* tetragonal Ba2Eu2P2O (I4/mmm, no. 139): r²SCAN+rVV10 density 5.79 g/cm³, energy above competing phases -50 meV/atom, cohesive energy 4.62 eV/atom, states at Fermi level 0.19 per eV per atom
* monoclinic Sr2Au(PO4)2 (C2/m, no. 12): r2SCAN density 4.81 g/cm³, energy above competing phases 49 meV/atom, cohesive energy 5.34 eV/atom
* monoclinic KGaRu2O6 (C2/m, no. 12): r²SCAN+rVV10 density 4.67 g/cm³, cohesive energy 4.92 eV/atom, states at Fermi level 0.16 per eV per atom
* CrIr3 (P63/mmc): r2SCAN density 19.08 g/cm³, energy above competing phases 41 meV/atom, cohesive energy 6.42 eV/atom, states at Fermi level 0.66 per eV per atom
* orthorhombic S2I (Pban, no. 50): r²SCAN+D4 density 2.61 g/cm³
* rhombohedral RbYS2 (R-3m, no. 166): PBE density 3.58 g/cm³, energy above competing phases -175 meV/atom, cohesive energy 4.65 eV/atom
* Co3Fe2GeO8 (R3m): r²SCAN+U density 5.54 g/cm³, energy above competing phases 10 meV/atom
* orthorhombic KCdI3 (Pnma, no. 62): r2SCAN density 4.58 g/cm³, energy above competing phases 31 meV/atom, cohesive energy 2.23 eV/atom
* ScZrMn4 (P-3m1): r2SCAN density 5.85 g/cm³, energy above competing phases 3 meV/atom, cohesive energy 3.92 eV/atom, states at Fermi level 0.54 per eV per atom
* Mg2TiO4 (Imma): r2SCAN density 3.56 g/cm³, energy above competing phases 23 meV/atom, cohesive energy 5.92 eV/atom; vs lab value: Mg2TiO4 (cubic, Fd-3m): density = 3520 kg/m³
* triclinic Sc4(SO3)(SO4)5 (P1, no. 1): r2SCAN density 2.59 g/cm³, cohesive energy 5.22 eV/atom
* monoclinic MnRuF5 (C2/c, no. 15): r2SCAN density 4.38 g/cm³, energy above competing phases 65 meV/atom, cohesive energy 4.27 eV/atom
* Bi2Ge2S5 (P-3m1): PBE density 5.23 g/cm³, energy above competing phases 37 meV/atom, cohesive energy 3.37 eV/atom
* Mn2SiO4 (Fd-3m): r2SCAN density 4.62 g/cm³, cohesive energy 5.57 eV/atom; vs lab value: Mn2SiO4 (tephroite, Pnma): density = 4.044 g/cm³
* hexagonal LiSr3Rh (P63/mmc, no. 194): r²SCAN+rVV10 density 3.23 g/cm³, energy above competing phases 40 meV/atom, cohesive energy 2.74 eV/atom, states at Fermi level 0.68 per eV per atom
* γ-MnSe: r2SCAN density 4.44 g/cm³, cohesive energy 3.82 eV/atom; vs lab value: MnSe (Fm-3m): density = 5.45 g/cm³; MnSe (α, Fm-3m): cohesive energy = 697.9 kJ/mol (0 K, mass spectrometry)
* rhombohedral YAl3C3 (R3m, no. 160): r2SCAN density 3.88 g/cm³, energy above competing phases 26 meV/atom, cohesive energy 5.80 eV/atom
* orthorhombic SrCa5Pb3 (Imm2, no. 44): r2SCAN density 4.46 g/cm³, energy above competing phases 40 meV/atom, cohesive energy 2.99 eV/atom
* cubic GdZrIr4 (F-43m, no. 216): r2SCAN density 16.18 g/cm³, energy above competing phases 93 meV/atom, cohesive energy 7.12 eV/atom, states at Fermi level 0.62 per eV per atom
* La2ZnGe3 (P6/mmm): r2SCAN density 6.69 g/cm³, energy above competing phases 28 meV/atom, cohesive energy 4.27 eV/atom, states at Fermi level 0.35 per eV per atom
* Na2ZnIn2S5 (P-1): r²SCAN+rVV10 density 4.17 g/cm³, energy above competing phases 89 meV/atom, cohesive energy 3.46 eV/atom
* orthorhombic CsPbCl3 (Pnma, no. 62): r2SCAN density 4.17 g/cm³, energy above competing phases -5 meV/atom, cohesive energy 3.26 eV/atom; vs lab value: density = 4.24 g/cm³ (orthorhombic, 298 K)
* FeF3 (R32): PBE+U density 3.06 g/cm³; vs lab value: FeF3 (hexagonal): density = 3.52 g/cm³
* LiInO2 (P41212): r2SCAN density 4.75 g/cm³, energy above competing phases 102 meV/atom, cohesive energy 4.26 eV/atom